Computed values

Formula; Symmetry; Method; Remark; Atomic volume [A^3/atom]
CaHOF; Pmn21; r2SCAN+rVV10; -; 12.0
ordered Mg0.25Hg0.75S; P-4m2; r2SCAN; doubtful: two programs disagree under PBEsol; 25.2